Simulation summary

Compound & Space group & Case & Method & Remark & Result & experimental value \\
\hline
Sc$_{8}$C$_{2}$O & C2/m & (110)-oriented surface, 16.8 Å thick film & SevenNet-0 (machine-learned potential) & - & γ$_{surf}$ 1.33 J m⁻² & - \\
cubic Rb₂WBr₆ (rubidium tungsten bromide) & Fm3̄m & (111) facet, 17.9 Å film & r2SCAN+SOC & doubtful: it includes the strain energy of another functional's geometry & γ$_{surf}$ 0.09 J m⁻² & - \\
Li$_{6}$Ac$_{2}$AsP$_{3}$ & Cm & - & HSE06 & - & θ$_{D}$ from the mean sound velocity 364.1 K & - \\
Fe4Pd4Ni5 & I4/m & (100) surface, 4.7 Å film & r²SCAN & doubtful & spin polarization around the Fermi energy -46.18 % & - \\
ZrRhAs & P$\bar{6}$2m & (10$\bar{1}$0)-oriented surface, 5.7 Å thick film & HSE06 & doubtful: the cells may differ in a second way, such as a distortion that only some of them made, so their differences needn't come from the stated change & work function 3.57 eV & - \\
Ta$_{6}$W$_{5}$Mo & Immm & (010)-oriented surface, 6.8 Å thick film & HSE06 & - & theoretical E$_{g}$ 0.00 eV & - \\
ordered Hf$_{0.6}$Ti$_{0.4}$N & I4/mmm & (001)-oriented surface, 11.0 Å thick film & mBEEF & - & density of states within about 0.2 eV of the Fermi energy 0.434 states/eV per atom & - \\
Li$_{2}$O & P4$_{2}$/mnm & (001)-oriented surface, 13.8 Å thick film & SevenNet-0 (machine-learned potential) & - & γ$_{surf}$ 1.04 J m⁻² & - \\
Zn$_{3}$In$_{2}$Ge$_{3}$N$_{8}$ & Pm & neutral point defect $\mathrm{V_{N}}$ (site 2 of 8), supercell of 32 atoms & vdW-DF2 & doubtful & total spin moment per cell 0.033 μ_B; maximum site-projected spin moment 0.004 μ_B & - \\
ordered Ta$_{2.5}$Nb$_{0.5}$Te$_{4}$ & Pm & - & OFR2 & - & density of states within about 0.4 eV of the Fermi energy 0.418 states/eV per atom & - \\
elpasolite Rb$_{2}$NaNiF$_{6}$ & - & point defect $\mathrm{Co_{Ni}}$, 1-in-4 replacement & PBEsol & - & density of states within about 0.4 eV of the Fermi energy 0.318 states/eV per atom; spin polarization around the Fermi energy 29.62 %; total spin moment per cell 6.952 μ_B; maximum site-projected spin moment 3.060 μ_B & - \\
RbZnI$_{3}$ & C2/m & neutral point defect $\mathrm{I_{i}}$, supercell of 30 atoms & PBEsol & - & total spin moment per cell 1 μ_B; maximum site-projected spin moment 0.460 μ_B & - \\
Pt$_{2}$Sn$_{3}$ & P6$_{3}$/mmc & - & PBEsol & - & lattice constant a 4.354 Å; lattice constant c 13.01 Å & a = 4.335, c = 12.961 Å (D5_b) \\
Ag9Al2Sn & P4/mmm & - & HSE06 & - & density of states within about 0.4 eV of the Fermi energy 0.253 states/eV per atom & - \\
Ca4In2Ga2PN3 & I4mm & - & MACE-MPA-0 (machine-learned potential) & - & ΔH$_{f}$ -0.59 eV/atom & - \\
TiAuAl & F$\bar{4}$3m & - & r²SCAN & - & lattice constant a 6.068 Å; ρ 8.080 g/cm³; average nearest-neighbor distance 2.628 Å; shortest interatomic distance d$_{min}$ 2.628 Å & - \\